1. tetragonal VW4N5 in #87, at 1.5 GPa: DFT (PBEsol) (V − V_0)/V_0 -0.432 %
2. Nb3RuCN2 in I4mm, at 2 GPa: DFT (r2SCAN) (V − V_0)/V_0 -0.670 %
3. hexagonal Mo2WN3 in #194, at 2.5 GPa: DFT (r2SCAN) (V − V_0)/V_0 -0.654 %
4. NaLiNb2Se6 in R32, at 1.5 GPa: DFT (PBE) (V − V_0)/V_0 -2.453 %